DFT results

With TM, we obtain for a (100) film of Sc2Te (about 8 Å thick) a density of states N(E) averaged over approximately EF ± 0.2 eV of 1.229 states/eV per atom.